First-principles data

1. reaction Ir(hfac)(CO)2* → Ir(hfac)(CO)* + CO* on Ir(211) precovered with 7.7 NH per nm², 1.82 nm² cell, hfac: hexafluoroacetylacetonate: harmonic transition-state theory on rev-vdW-DF2 (remark: this method missed its lab check on clean surfaces' barriers; an adsorbed state may be short-lived; it may split as it lands; may be too fast, as any rise to the separated fragments isn't counted) log10 of the forward rate coefficient in s⁻¹ at 200 °C 13.0, log10 of the forward rate coefficient in s⁻¹ at 300 °C 13.1, log10 of the forward rate coefficient in s⁻¹ at 400 °C 13.1